Computed values

Crystal, Symmetry, System, Theory, Remark, Result
2H-molybdenum(IV) selenide, -, I_{Se} defect, DFT-HSE06, not converged with the cell's size; this method missed its lab check on levels, "ZPL position for hole capture by a center of charge 0 0.94 eV; reorganisation energy λ for hole capture by a centre of charge 0 0.12 eV; mean phonon energy Eph for capture of a hole by the 0 charge state 28 meV; S (Huang–Rhys, lower bound) for h⁺ capture at q = 0 4.4; classical hole capture barrier from the configuration coordinate diagram (initial charge 0) 1.37 eV; Eem (radiative h⁺ capture, initial charge 0) 0.82 eV"
Zn2SnO4, P4122, interstitial As, r²SCAN with HSE06 band edges, a lower state may be missing; the guest may have taken a host atom's site; an unsure finite-size correction, "ZPL position for hole capture by a center of charge +4 1.94 eV; reorganisation energy λ for hole capture by a centre of charge +4 1.46 eV; mean phonon energy Eph for capture of a hole by the +4 charge state 56 meV; S (Huang–Rhys, lower bound) for h⁺ capture at q = +4 26.0; classical hole capture barrier from the configuration coordinate diagram (initial charge +4) 0.04 eV"